We ran HISS on a substitutional Ti impurity at the Pt site (next to 2 Cu and 10 Pt) in cubic CuPt<sub>7</sub> (Fm-3m, no. 225) (1 of 28 replaced) and found that its density of states within about 0.4 eV of the Fermi energy is 0.651 states/eV per atom.